DFT results

With r2SCAN, we obtain for Ti3Zn2Al2 (I4/mmm) a cell volume per atom of 16 Å^3/atom.